When an ordered substitutional alloy with Sn occupying 1/32 of the Si sites in elemental silicon (Si) (Fd3̄m) (charge-neutral Si₃₁Sn cell with I4̄3m symmetry, under [111] uniaxial tensile stress, remaining stresses zero) is calculated with r2SCAN, the strain energy at 15% tensile strain is 218.4 meV/atom, the strain energy at 17.5% tensile strain is 281.1 meV/atom, the strain energy at 20% tensile strain is 344.2 meV/atom and the strain energy at 22.5% tensile strain is 396.8 meV/atom.